Q: What does HSE06 on r2SCAN geometries give for a Ga atom (bonded to 4 O; 3.95 Å from the defect) at interstitial H (charge -1; as a hydroxyl; nearest metals Ga at 2.5 Å, Ga at 2.7 Å, Ga at 3.1 Å, Ga at 3.3 Å and Ga at 3.3 Å) in amorphous Ga-Zn-O with Ga:Zn = 2:1 (remark: such values missed their lab check; a learned potential made the glass; metals trap two of the electrons; includes a lasting rearrangement of the glass; the sign means little, as η is near 1)?
A: The ⁷¹Ga NMR quadrupolar coupling parameter C_Q is -16.2 MHz.

Q: What does HSE06 on r2SCAN geometries give for a Ga atom (bonded to 4 O at 1.81 to 1.91 Å) in amorphous Ga-Zn-O with Ga:Zn = 1:1 (non-defective cell, melt-quench realization 4) (remark: such values missed their lab check; a learned potential made the glass)?
A: The ⁷¹Ga NMR quadrupolar coupling parameter C_Q is 19.5 MHz.

Task: estimate the DFT (r2SCAN) result for a Ga atom (bonded to 4 O at 1.84 to 1.89 Å) in amorphous In-Ga oxide (In:Ga = 2:1) (defect-free, quenched sample 8) (remark: such values missed their lab check; a learned potential made the glass).
Answer: ⁷¹Ga NMR quadrupolar coupling parameter C_Q -13.9 MHz and ηQ 0.52

Task: estimate the DFT (r2SCAN) result for a Ga atom (bonded to 4 O; 2.88 Å from the defect) at an O vacancy with one H 2.8 Å away (charge -1; as H on metal; the missing O was bonded to 2 In, 1 Ga and 1 Zn; the metals nearest to the vacant site are In at 1.5 Å, In at 2.1 Å, Zn at 2.2 Å, Ga at 2.2 Å and Ga at 3.4 Å) in In-Ga-Zn oxide (amorphous, 3:1:2 metal atomic ratio) (remark: such values missed their lab check; a learned potential made the glass; metals trap two of the electrons, and in HSE06 such forms are almost never as stable as charge +1).
Answer: ⁷¹Ga NMR quadrupolar coupling parameter C_Q 33.3 MHz and ηQ 0.09

Task: estimate the LAK on r2SCAN geometries result for a Ga atom (bonded to 4 O; 2.56 Å from the defect) at interstitial H (charge +1; as a hydroxyl; nearest metals Ga at 2.3 Å, Ga at 2.5 Å, In at 2.5 Å, Ga at 2.6 Å and Ga at 3.0 Å) in amorphous In-Ga-O with In:Ga = 1:5 (remark: such values missed their lab check; a learned potential made the glass).
Answer: ⁷¹Ga NMR quadrupolar coupling parameter C_Q -18.4 MHz

Q: What does DFT (r2SCAN) give for a Ga atom (neighbours O at 1.84, 1.89 and 1.92 Å; H at 1.52 Å; nearest metal Zn at 2.87 Å; 1.52 Å from the defect) at an O vacancy holding two H (charge 0; as two H on metals; the missing O was bonded to 3 Ga; nearest metals Ga at 1.9 Å, Ga at 2.1 Å, Ga at 2.6 Å, Ga at 3.0 Å and Ga at 3.4 Å) in amorphous Ga-Zn oxide (Ga:Zn = 5:1) (remark: such values missed their lab check; a learned potential made the glass)?
A: The ⁷¹Ga NMR quadrupolar coupling parameter C_Q is -28.7 MHz and the ηQ is 0.52.

Task: estimate the HSE06 on r2SCAN geometries result for a Ga atom (bonded to 4 O at 1.82 to 1.92 Å) (the lower in coupling of 2 such) in amorphous Ga-Zn-O with Ga:Zn = 1:2 (non-defective cell, melt-quench realization 6) (remark: such values missed their lab check; a learned potential made the glass).
Answer: ⁷¹Ga NMR quadrupolar coupling parameter C_Q -14.8 MHz

Q: What does DFT (r2SCAN) give for a Ga atom (bonded to 4 O; 3.65 Å from the defect) at an O vacancy holding two H (charge 0; as two H on metals; the missing O was bonded to 3 Ga; nearest metals Ga at 2.1 Å, Ga at 2.3 Å, Ga at 2.9 Å, Zn at 3.0 Å and Ga at 3.2 Å) in amorphous In-Ga-Zn oxide (In:Ga:Zn = 1:4:1) (remark: such values missed their lab check; a learned potential made the glass; includes a lasting rearrangement of the glass)?
A: The ⁷¹Ga NMR quadrupolar coupling parameter C_Q is -18.9 MHz and the ηQ is 0.59.

Q: What does LAK on r2SCAN geometries give for a Ga atom (bonded to 4 O; 3.11 Å from the defect) at an O vacancy holding one H (charge -1; as H on metal; the missing O was bonded to 3 Ga; nearest metals Ga at 1.4 Å, Ga at 1.7 Å, Ga at 2.1 Å, Ga at 3.1 Å and Ga at 3.5 Å) in am-Ga2O3 (remark: such values missed their lab check; a learned potential made the glass; metals trap two of the electrons)?
A: The ⁷¹Ga NMR quadrupolar coupling parameter C_Q is -10.5 MHz.

Q: What does LAK on r2SCAN geometries give for a Ga atom (bonded to 5 O; 2.36 Å from the defect) at interstitial H (charge -1; as a hydroxyl; nearest metals Ga at 2.4 Å, Ga at 2.6 Å, In at 2.6 Å, Ga at 2.7 Å and In at 3.0 Å) in amorphous In-Ga oxide (In:Ga = 1:2) (remark: such values missed their lab check; a learned potential made the glass; metals trap two of the electrons, and in HSE06 such forms are almost never as stable as charge +1)?
A: The ⁷¹Ga NMR quadrupolar coupling parameter C_Q is 10.9 MHz.

Task: estimate the DFT (r2SCAN) result for a Ga atom (bonded to 4 O and 1 H; to 4 O without the defect; 2.06 Å from the defect) at an O vacancy with two H 2.2 and 4.7 Å away (charge +2; as one H on metal and a hydroxyl; the missing O was bonded to 2 In, 1 Ga and 1 Zn; the metals nearest to the vacant site are Zn at 2.0 Å, Ga at 2.1 Å, In at 2.5 Å, In at 2.9 Å and Ga at 3.2 Å) in In-Ga-Zn oxide (amorphous, 1:2:1 metal atomic ratio) (remark: such values missed their lab check; a learned potential made the glass).
Answer: ⁷¹Ga NMR quadrupolar coupling parameter C_Q -14.1 MHz and ηQ 0.67

Task: estimate the DFT (r2SCAN) result for a Ga atom (neighbours O at 1.82, 1.86 and 1.93 Å; H at 1.55 Å; nearest metal Ga at 3.20 Å; 1.55 Å from the defect) at an O vacancy with one H 3.9 Å away (charge -1; as H on metal; the missing O was bonded to 2 Ga and 1 Zn; the metals nearest to the vacant site are Zn at 1.2 Å, Ga at 1.8 Å, Ga at 2.2 Å, Zn at 3.1 Å and Zn at 3.6 Å) in amorphous In-Ga-Zn oxide (In:Ga:Zn = 1:3:2) (remark: such values missed their lab check; a learned potential made the glass; metals trap two of the electrons, and in HSE06 such forms are almost never as stable as charge +1; includes a lasting rearrangement of the glass; the sign means little, as η is near 1).
Answer: ⁷¹Ga NMR quadrupolar coupling parameter C_Q -28.8 MHz and ηQ 0.89